DFT results

LDA gives Au$_{2}$PbGa$_{2}$ (space group P6$_{3}$/mmc, hexagonal) a volume of 20.6 Å³ per atom.
r²SCAN gives Ta$_{5}$Au$_{3}$ (space group P4/mmm, tetragonal) a volume of 17.5 Å³ per atom.
LDA predicts that Fe$_{7}$Al (space group I4/mmm, tetragonal) ((001)-plane biaxial strain: +2.4%) has a net magnetic moment of 1.59 μB per atom.
BEEF-vdW gives Zr4TaC5 (space group I4/m) a density of states within about 0.2 eV of the Fermi level of 0.203 states/eV per atom.
TASK gives Na$_{2}$LiSbSe$_{4}$ (space group I$\bar{4}$, tetragonal) (in the Na$_{2}$LiPSe$_{4}$ lattice) a hole mass (harmonic mean over directions) of 1.006 m_e and a median energy of the optical transitions of 6.244 eV.
mBJ predicts that ordered ZnS$_{0.6}$Se$_{0.4}$ (space group R3m, rhombohedral) (uniaxial strain ∥ [0001]: -2.25%, transverse dimensions constant) has a mean electron effective mass of 0.24 electron masses.
GAM gives AuCu$_{2}$GaS$_{4}$ (space group Ama2, orthorhombic) (remark: doubtful: it includes the strain energy of another functional's geometry) a formation energy of -0.13 eV per atom.
v2-sregTM predicts that Zr$_{3}$Ru$_{3}$Ge$_{2}$Si (space group P$\bar{6}$2m, hexagonal) has a density of states within about 0.2 eV of the Fermi level of 0.457 states/eV per atom.
MACE-MPA-0 (machine-learned potential) gives Cu$_{2}$HgGa$_{2}$S$_{5}$ (space group Cm, monoclinic) a bulk modulus of 63 GPa.
HSE predicts that EuLi$_{4}$P$_{3}$ (space group P4/mmm, tetragonal) has a transverse speed of sound in a polycrystal of 3.249 km/s and an elastic Debye temperature of 412.5 K.
PET-OMat-S (machine-learned potential) predicts that In5GaNAs5 (space group Cm) has a lowest optical phonon at the zone centre (negative if imaginary) of 34.38 cm⁻¹.
MS0 predicts that LaCuSb$_{2}$O$_{7}$Cl (space group P4/mmm, tetragonal) (under an applied pressure of 3 GPa) (remark: doubtful: the run may have ended in a false, metastable or unconverged electronic or spin state) has a density of states within about 0.4 eV of the Fermi level of 0.213 states/eV per atom and a largest spin moment on one atom of 0.000 μB.
GFN1-xTB (tight binding) gives Ge$_{5}$Si$_{10}$C (space group P3m1, trigonal) ((0001)-plane biaxial strain: +2%) a density of states within about 0.4 eV of the Fermi level of 0.170 states/eV per atom, an energy relative to the unstrained cell of 9.778 meV/atom and a mean in-plane stress, positive in tension of 3.453 GPa.
r²SCAN predicts that Fe$_{3}$Zn (space group Immm, orthorhombic) has a formation energy of 0.03 eV per atom.
r2SCAN+SOC gives In2PSb (space group P-4m2) a density of states within about 0.2 eV of the Fermi level of 0.367 states/eV per atom and a mean Fermi velocity of 10.10 10⁵ m/s.
r²SCAN predicts that Zr$_{2}$MoSiC$_{4}$ (space group P3m1, trigonal) has a formation energy of -0.03 eV per atom.
PBEsol+DMFT predicts that Co$_{4}$Pd$_{3}$ (space group I4/mmm, tetragonal) has a largest lasting moment of a d shell in the paramagnet of 1.310 μB, a largest instantaneous moment of a d shell of 1.790 μB and a mass enhancement of the quasiparticles of 3.335.
AM05 predicts that RbMg$_{4}$Sb$_{3}$ (space group P4/mmm, tetragonal) (under uniaxial strain of +0.5% in the [001] direction) has a mean electron effective mass of 0.37 electron masses.
PBEsol+D3 gives AsS (space group F$\bar{4}$3m, cubic) (remark: doubtful: it includes the strain energy of another functional's geometry) an energy relative to the C2/c structure of 584.0 meV/atom.
r²SCAN predicts that Ca$_{2}$Ni$_{6}$Cu$_{3}$Ag (space group Imm2, orthorhombic) (under uniaxial strain of -1.5% in the [001] direction) has a longest distance from Ca to its first shell of neighbours of 3.265 Å and a mean transverse strain of 0.435 %.
LDA predicts that ZnAs$_{2}$Te (space group R3m, rhombohedral) ((0001)-plane biaxial strain: +1%, cell clamped out of plane) has a mean electron effective mass of 0.20 electron masses.
GGA-PBEsol predicts that Cs$_{2}$TlRhCl$_{6}$ (space group Fm$\bar{3}$m, cubic) has a formation energy of -1.34 eV per atom.
MS2 gives B1 ZrN a density of states within about 0.2 eV of the Fermi level of 0.324 states/eV per atom and a mean Fermi velocity of 10.41 10⁵ m/s.
GGA-PBEsol gives ScTi2NbO7 (space group Cmcm) a formation energy of -2.95 eV per atom.